DFT results

Crystal	System	Method	Remark	Result
ZrO2(-111) (monoclinic, hydroxylated, bridging OH at 4.5 nm⁻²)	F atom (bonded to B, and to Zr of the surface; accepting an H bond from O; one of 2 alike) of intact adsorbed BF3, coverage 0.75 per nm²	r²SCAN on r²SCAN+rVV10 geometries	a bond of the surface opens	net Bader charge of the fluorine atom in the ground state -0.84 e; QTAIM charge of F in the presence of the core hole, including the hole's charge -0.04 e; increase in the adsorbate's Bader electron population with the core hole (an overestimate of the charge transfer) 0.16; range of initial-state F 1s core-level shifts among like atoms (max − min) 0.12 eV
interstitial O near the interface of SiO2 on 4H-SiC(1-100)	5.5 Å into the 4H-SiC from interface 2, bonded to 1 C + 1 Si at charge 0, bonded to 4 Si at charge -2	r2SCAN	one site in one model; a metastable level in HSE06; its depth differs with its charge; the same calculation in HSE06 missed its lab check	thermodynamic charge-state transition energy (-1/-2) measured from the valence band top of 4H-SiC 1.16 eV